1. monoclinic PdSr3Ge3 in C2/m: r2SCAN average Sr Bader charge 1.35 e, average Pd Bader charge -0.90 e, average Ge Bader charge -1.05 e
2. cubic GaNiCoMg in F-43m: r2SCAN average Mg Bader charge 1.59 e, average Co Bader charge -0.60 e, average Ni Bader charge -0.84 e, average Ga Bader charge -0.14 e
3. KC2O4N5·2H2O in P1: r²SCAN+rVV10 EFG tensor eigenvalue V_zz for K -1.06 ×10²¹ V/m², electric field gradient asymmetry η at the potassium nucleus 0.44, magnitude of the K quadrupole coupling constant 1.55 MHz, highest-frequency K NQR line 0.798 MHz
4. hexagonal Ir7Y2B3 in P6/mmm: r2SCAN interband contribution to ε_2 at 3 eV 22, interband contribution to ε_2 at 5 eV 9.0
5. orthorhombic Zn4Pd3 in Immm: r2SCAN single-crystal elastic constant C44 86.8 GPa, single-crystal elastic constant C55 61.1 GPa, single-crystal elastic constant C66 84.2 GPa
6. orthorhombic MoNb6Ta in Cmmm: r2SCAN spectral width of the indefinite-permittivity range 0.00 eV, average imaginary part of the interband relative permittivity (800–2500 nm) 22
7. tetragonal Sn4Ag3PdLa2 in P-4m2: r2SCAN N(E_F) 0.43 per eV per atom
8. tetragonal Tl5S2I in I4/mcm: r²SCAN+rVV10 Tl 6s orbital occupancy per atom 1.8, normalized first moment of the occupied Tl 6s projected density of states about the VBM -4.81 eV, Tl 6p orbital occupancy per atom 1.1, S 3p orbital occupancy per atom 4.6, normalized first moment of the occupied S 3p projected density of states about the VBM -2.02 eV, I 5p orbital occupancy per atom 5.1
9. monoclinic C2H7BaO8P in P2_1/c: r²SCAN+rVV10 P 3p orbital occupancy per atom 1.3, normalized first moment of the occupied P 3p projected density of states about the VBM -4.95 eV, O 2p orbital occupancy per atom 4.9, normalized first moment of the occupied O 2p projected density of states about the VBM -3.10 eV
10. monoclinic K3PuP2O8 in P2_1/m: r2SCAN n-type DOS effective mass 13 m₀, effective density of states in the conduction band at 300 K 1.2e+21 per cm³, CB1–CB2 separation within the CBM spin channel 0.00 eV, opposite-spin CB edge relative to the overall CB minimum 1.60 eV, valence-band density-of-states effective mass 20 m₀, effective density of states in the valence band at 300 K 2.2e+21 per cm³
11. trigonal Np2CdK3O9 in P3m1: r²SCAN+U net spin moment 0.0 Bohr magnetons per atom
12. rhombohedral InCeBa3S6 in R-3c: r²SCAN+rVV10 In–S nearest-neighbor distance 2.65 Å, Ce–S nearest-neighbor distance 2.86 Å, Ba–S nearest-neighbor distance 3.18 Å
13. orthorhombic Pt5PdCa6 in Cmmm: r2SCAN formation enthalpy -0.9 eV/atom
14. Zr2Cu in I4/mcm: r2SCAN Zr 4d orbital occupancy per atom 3.2, occupied Zr 4d band centre relative to E_F -1.38 eV, Cu 3d orbital occupancy per atom 9.6, occupied Cu 3d band centre relative to E_F -3.61 eV
15. hexagonal Ti4Y2Ba6O17 in P6_3/mmc: r²SCAN+SOC valence-band spin splitting 0.00 meV, valence-band spin-splitting coefficient α 0.00 eV Å, magnitude of the conduction-band spin splitting 0.00 meV, conduction-band spin-splitting constant α 0.00 eV Å
16. hexagonal GaRuNb in P6_3/mmc: r2SCAN unscreened free-electron (Drude) plasma energy 5.67 eV, unscreened plasma energy (minimum over polarisation directions) 5.22 eV, first (lowest) plasmon energy 20.66 eV, localized surface plasmon resonance quality factor −ε_1/ε_2 at 633 nm 0.08, fraction of incident sunlight absorbed by an opaque specimen 35 %, visible transmittance T_vis at a film thickness of 10 nm 15 %
17. tetragonal Ga2AgSc5 in I4/mcm: r2SCAN volume 21 Å^3/atom
18. orthorhombic GaFe4V in Cmmm: r2SCAN shortest Fe–Fe distance 2.44 Å, V–Fe nearest-neighbor distance 2.53 Å, Fe–Ga nearest-neighbor distance 2.55 Å
19. orthorhombic PdCoTa in Cmcm: r2SCAN N(E_F) 0.46 per eV per atom
20. orthorhombic AlTa3B4 in Pmmm: r2SCAN computed band gap 0.0 eV
21. tetragonal Mn2Ac2BaO7 in I4/mmm: r²SCAN+U 450 nm reflectance 9 %, 550 nm reflectance 10 %, 633 nm reflectance 12 %, 650 nm reflectance 15 %
22. orthorhombic Ca5Ge2As6 in Pbam: r2SCAN average atomic basin volume of calcium from Bader analysis 14.3 Å³, average atomic basin volume of germanium from Bader analysis 19.3 Å³, average atomic basin volume of arsenic from Bader analysis 34.4 Å³
23. tetragonal ordered LaZn2Ge1.5Si0.5 in P-4m2: r2SCAN CIE 1976 lightness 81, a* value 0.00, CIELAB b* (+ yellow, − blue) 0.00, CIELAB chroma C* 0.00
24. cubic LaSrB12 in Fm-3m: r2SCAN strontium 4d density of states at the Fermi energy per eV per strontium atom 0.091, lanthanum 5d density of states at the Fermi energy per eV per lanthanum atom 0.31, lanthanum 4f density of states at the Fermi energy per eV per lanthanum atom 0.095, boron 2p density of states at the Fermi energy per eV per boron atom 0.042
25. monoclinic Sr6Se5 in C2/m: r²SCAN+rVV10 bulk/shear modulus ratio 1.49, longitudinal elastic wave velocity (v_l) 4.18 km/s, v_t 2.49 km/s, Debye velocity 2.75 km/s, characteristic Debye temperature Θ 256 K, lower limit of lattice thermal conductivity 0.50 W/(m·K)
26. AgSnO(AsO4) in C2/c: r2SCAN Ag 4d orbital occupancy per atom 9.9, normalized first moment of the occupied Ag 4d projected density of states about the VBM -1.20 eV, Sn 5s orbital occupancy per atom 0.6, normalized first moment of the occupied Sn 5s projected density of states about the VBM -7.96 eV, Sn 5p orbital occupancy per atom 0.9, normalized first moment of the occupied Sn 5p projected density of states about the VBM -5.62 eV
27. tetragonal Pt2RhFe in P4/mmm: r2SCAN Fe atomic magnetic moment μ(Fe) 3.50 Bohr magnetons, Rh atomic magnetic moment μ(Rh) 0.67 Bohr magnetons, Pt atomic magnetic moment μ(Pt) 0.34 Bohr magnetons
28. Ag7Zn2InSb2 in Cmmm: r2SCAN resistivity–mean free path product along the worst axis 21.0 ×10⁻¹⁶ Ω m²
29. triclinic C14H10ClNO3S in P-1: r²SCAN+rVV10 volume 10 Å^3/atom
30. Rb3BAs2 in C2/c: r²SCAN+rVV10 bulk modulus K 18 GPa
31. TbOF in R-3m: r2SCAN (remark: 4f levels left out) computed band gap 5.4 eV
32. C20H16Br2CuN8S2 in P-1: r²SCAN+rVV10 H 1s orbital occupancy per atom 0.7, normalized first moment of the occupied H 1s projected density of states about the VBM -5.77 eV, S 3p orbital occupancy per atom 3.8, normalized first moment of the occupied S 3p projected density of states about the VBM -4.37 eV, Br 4p orbital occupancy per atom 5.6, normalized first moment of the occupied Br 4p projected density of states about the VBM -1.26 eV